Calculated properties

Formula; Space group; Case; Method; Remark; Result
iPrOH adsorbed on bare β-Ga2O3(010); -; adsorbed without dissociation, 0.73/nm²; RPBE-D3//r²SCAN+rVV10; the surface is metastable, as it has a lower form; ΔE_ads (negative means binding) -1.67 eV
reaction Al(iPr-amd)Cl2* → Al(iPr-amd)Cl* + Cl* on Al/Co-terminated CoAl(110); -; iPr-amd: N,N'-diisopropylacetamidinate; r²SCAN+rVV10//rev-vdW-DF2; "the same calculation in rev-vdW-DF2 missed its lab check; the program warned about an electronic state; the slab's lower magnetic state isn't used"; activation barrier relative to the adsorbed reactant 0.26 eV
Ru(0001) with 1 ML of H in fcc sites; -; "surface Ru atom (bonded to 2 H and 9 Ru, and to O of the adsorbate; level with the adsorbate-free surface's top heavy atom; one of 3 alike) beside reacted acetone (turned into C3H7O (with H from the slab, on Ru)), surface concentration Γ = 0.99 nm⁻²"; RPBE ΔSCF on r²SCAN+rVV10 geometries; other products may be lower; "Ru 3d5/2 binding energy (referenced to the Fermi level, calibrated to one measured line) 280.00 eV; Ru 3d5/2 relative binding energy (substrate line set to zero) 0.00 eV"
the gas-phase dissociative ionization e⁻ + ReCl → Re⁺ + Cl + 2 e⁻; -; -; CCSD(T)//ωB97X-D3(BJ); "not checked against measurements; includes a large, rough spin-orbit shift; a ground state's spin is unsure"; thermochemical onset at 0 K 10.89 eV
gas-phase reaction LaCp3(NMe3) → LaCp3 + NMe3; -; -; a collision-limit estimate on PBE0-D3(BJ); "not checked against measurements; at the collision or kT/h limit"; maximum possible log10 k∞ at 400 °C, k∞ in s⁻¹ 13.1
pristine Cu(111); -; "reaction [C4H9S]* + HfI4 → I* + [C4H9S]HfI3 at a full inhibitor layer of butanethiol (bound by BuSH → C4H9S* + ½ H2; 6.1 per nm²), less one molecule per cell,, 1.48 nm² periodic slab, gas held at 10 Pa"; transition-state theory on optB88-vdW//r²SCAN+rVV10; "not checked against measurements; from a constrained structure, not a true saddle; the separated products may be too high; with estimated vibrations"; "log10 of the site-normalized net reaction rate in s⁻¹ at 150 °C, with competing channels neglected -12.2; log10 of the site-normalized net reaction rate in s⁻¹ at 250 °C, with competing channels neglected -10.0; log10 of the site-normalized net reaction rate in s⁻¹ at 350 °C, with competing channels neglected -8.4"
Ir; Fm-3m; interstitial B at the 1/2⟨110⟩ edge dislocation, Burgers vector 1/2⟨110⟩, line along ⟨112⟩, glide plane (111), one defect per 9.4 Å of line; r²SCAN on PBEsol geometries; this method missed its lab check in other metals; defect–dislocation interaction energy, with attraction counted as positive 1.77 eV
ZnEt2 adsorbed on bare monoclinic ZrO2(-111); -; adsorbed without dissociation, 0.75/nm²; RPA@PBEsol//r²SCAN+rVV10; not checked against measurements; ΔE_ads (negative means binding) -1.18 eV
diamond (carbon); -; single vacancy (VC), charge +1, spin 1/2, about C2v symmetry, nucleus: C with 3 C at 1.48 to 1.50 Å, with the most spin, mean of 2 alike; PBEsol on HSE06 geometries; -; "A_iso(¹³C) 132 MHz; ¹³C anisotropic hyperfine parameter b (A∥ = a + 2b) 43.5 MHz; N↑ − N↓ in the atom's Voronoi cell 0.403 electrons"
Ag; Fm-3m; Ru on Ag's site at the coherent twin boundary on (111); RPBE on r²SCAN geometries; not checked against measurements; "ΔE_seg (site adjacent to the fault plane, nearest position, negative = segregation favored) 0.032 eV; ΔE_seg (most favorable site near the fault, negative = segregation favored) 0.016 eV"
wurtzite AlN containing 33.3 at.% gadolinium relative to total cations; -; uniform switching path through layered-hexagonal, (0001) film, ε_biax = +1%, one quasirandom Al32Gd16N48 cell; HSE06 on r²SCAN+rVV10 geometries; not checked against measurements; ferroelectric switching barrier 321.7 meV per formula unit
threefold-coordinated Si atom (O_3≡Si•) near the interface of SiO2 on Si(111) (model 2); -; 1.2 Å deep in a-SiO2, measured from interface 1; hybrid DFT (HSE06); "one site in one model; one charge is only metastable; a nearby site is lower; a lower state of another sort isn't counted; this method missed its lab check"; "(0/-1) charge transition level above the Si VBM 1.57 eV; CTL (0/-1) depth below the Si CBM -0.44 eV; Et − Ev (0/-1), a-SiO2 5.34 eV; EC − Et (0/-1, a-SiO2) 2.13 eV"